[MGGAC] FeB-type TiSi in Pnma: average DOS within approximately ±0.4 eV of the Fermi level = 0.355 states/eV per atom
[DFT-HSE06] tetragonal Ca-Mg compound Ca₄Mg in I4/m, no. 87, (100) facet, 9.6 Å thin film (remark: doubtful: it includes the strain energy of another functional's geometry): E_surf = 0.57 J/m²
[HSE03] tetragonal Sr-Pd-Au-Ga compound Sr₂Pd₃AuGa₄ in P-4m2, no. 115: average DOS within approximately ±0.4 eV of the Fermi level = 0.444 states/eV per atom
[PET-OMAD-S (machine-learned potential)] RhGe in Pnma, (001) surface, 9.7 Å film: E_surf = 1.70 J/m²